Simulation summary

Within r2SCAN+U shifted to the HSE06 gap, tetragonal Li$_2$MnTiO$_4$ (I-4m2, tetragonal) is found to have a calculated absorption edge offset above E$_g$ of 0.95 eV, a direct-transition absorption onset at α = 10 × 10⁴ cm⁻¹ of 2.39 eV, a 589 nm absorption coefficient due to k-conserving transitions of 0.020 per μm and a photovoltaic efficiency limit of a 0.5 μm film from direct optical transitions of 8.7 %.